First-principles data

wurtzite AlN in P63mc, Ca on Al's site next to Zr on Al's site, charge +1, spin 1/2, about C1 symmetry, nucleus: Al with 4 N at 1.86 to 1.94 Å, 1.94 Å from the atom with the most spin / DD-PBE0 on HSE06 geometries (remark: the isotropic part lacks core polarization) / isotropic component of the aluminum-27 hyperfine interaction -20.4 MHz / ²⁷Al dipolar hyperfine coupling b (A_∥ = a_iso + 2b) 0.89 MHz